Calculated properties

Ta on W's site beside O on Se's site in free-standing monolayer 2H-WSe2 by dielectric-dependent range-separated hybrid r2SCAN (remark: such values missed their lab check) => transition level above valence band (0/-1) 0.89 eV, transition level below conduction band (0/-1) 1.69 eV, transition level relative to the vacuum level (0/-1) -4.88 eV
α-AlF3(01-12) at its fivefold site, reaction Al* + 3 F* + CH3CN(g) → Al vacancy + AlF3(CH3CN)(g) at a top Al atom (originally bonded to 5 F), 1.92 nm² cell by r2SCAN+rVV10 (remark: not checked against measurements) => overall reaction energy per atom removed 4.20 eV
wurtzite AlN with Mg on 25% of the cation sites and Ta on 12.5% of the cation sites, (0001) film at +1% biaxial strain, one quasi-random Al30Mg12Ta6N48 cell, uniform polarization reversal through the layered hexagonal structure by HSE06 on r2SCAN+rVV10 geometries (remark: not checked against measurements) => switching barrier 165.4 meV per formula unit
Mo(NH3)F5* → Mo(NH2)(HF)F4* on the Mo/N-terminated β-Mo2N(001) surface by harmonic transition-state theory on optB88-vdW//rev-vdW-DF2 (remark: the same calculation in rev-vdW-DF2 missed its lab check on barriers; a reactant or product has no intact minimum; further bonds break past the saddle) => log10 of the forward rate constant in s⁻¹ (200 °C) 7.6, log10 of the forward rate constant in s⁻¹ (300 °C) 8.6, log10 of the forward rate constant in s⁻¹ (400 °C) 9.3
free-standing (-101) slab of monoclinic (P21/c) HfO2 with 8 cation layers, 3 added O (peroxo) per side per 35 Å² cell by r2SCAN+rVV10 (remark: not checked against measurements) => mean cation Bader charge in cation layer 1 (counted from the surface, mean of both faces) 2.62 e, mean cation Bader charge in cation layer 2 (counted from the surface, mean of both faces) 2.65 e, mean cation Bader charge in cation layer 3 (counted from the surface, mean of both faces) 2.65 e, mean cation Bader charge in cation layer 4 (counted from the surface, mean of both faces) 2.65 e
V_O defect in amorphous In-Ga-Zn oxide, In/Ga/Zn = 1/1/2, 162-atom model no. 6 by r2SCAN + transition-state theory (remark: a learned potential made the glass; not checked against measurements) => activation energy of the defect's diffusivity (charge +2, 100 to 400 °C) 1.23 eV, log10 of the diffusivity's Arrhenius prefactor in cm²/s (charge +2, 100 to 400 °C) -1.4
RuAl (CsCl prototype), Σ3 (112)[1-10] symmetric tilt grain boundary, Zn on Ru site, area per solute atom of 0.87 nm² by DFT-PBEsol (remark: not checked against measurements) => Rice-Wang change in the work of separation per solute atom (negative if embrittling) (solute at its most stable site on either fracture surface) -1.42 eV
silicon carbide (SiC) (P63mc), substitutional As on the C site at the (4,4) quadruple Shockley stacking fault on the (0001) plane, 4H structure, Zhdanov symbol written toward the silicon face, +1 charge state, energy zero at its cubic site in the bulk on the lower-energy side of the polar stacking fault by HSE06 on r2SCAN geometries (VASP) (remark: not checked against measurements; uncertain by about 0.01 eV from the potential step across the fault) => site energy (0.9 Å from the fault's middle towards the cation face, in hexagonal stacking) 0.138 eV, site energy (1.6 Å from the fault's middle towards the anion face, in cubic stacking) 0.173 eV, site energy (4.1 Å from the fault's middle towards the anion face, in cubic stacking) 0.106 eV
gas-phase dissociative electron attachment e⁻ + c-C5H10 → C5H9 (SMILES [CH]1CCCC1) + H⁻, parent molecule: cyclopentane by ωB97M-V//ωB97X-D3(BJ) (remark: not checked against measurements) => thermochemical threshold energy at 0 K 3.29 eV
step with initial state cyclo[C(CH(CH3)2)CH(O)CHC(CH3)CHCH]* and final state cyclo[C(CH(CH3)2)CH(O)CHC(CH2)CHCH]* + H* on Ru (0001) by optB88-vdW//rev-vdW-DF2 (remark: not checked against measurements) => reaction energy (each species adsorbed separately) -0.58 eV
aqueous cleavage of the Si-O bond of Si(OH)-O at a bridgehead of the cage Si(OSiH2O)3SiH (a cluster model of SiO2) by acid hydrolysis with H3O⁺, 3 additional explicit water molecules, 1 M etchant, associative mechanism by ωB97M-V/SMD//B3LYP-D4 (remark: this method missed its lab check; the change with temperature is unreliable; probably too high, as the hydronium must stay beside the bond) => Gibbs energy barrier at 80 °C (largest rise from the reactants or any minimum reached first) 105.2 kJ/mol, log10 of the Eyring rate per bond in s⁻¹ (80 °C, 1 mol/L of etchant) -2.7, Gibbs energy barrier at 160 °C (largest rise from the reactants or any minimum reached first) 122.9 kJ/mol, log10 of the Eyring rate per bond in s⁻¹ (160 °C, 1 mol/L of etchant) -1.9
β-Ga2O3 (C2/m), Sr on Ga's site, charge -1, on the Ga site with 6 O at 1.94 to 2.07 Å, atom: O with 2 Ga at 1.78 Å and 1 Sr at 2.26 Å, 2.3 Å from the defect by r2SCAN ΔSCF (remark: such values missed their lab check) => core-level O 1s binding-energy shift (relative to the same site in the perfect crystal) -1.22 eV, core-level O 1s binding-energy shift (relative to the mean over O's sites in the perfect crystal) -1.10 eV, initial-state part of the O 1s shift (relative to the same site in the perfect crystal) -1.38 eV, final-state (screening) part of the O 1s shift (relative to the same site in the perfect crystal) 0.16 eV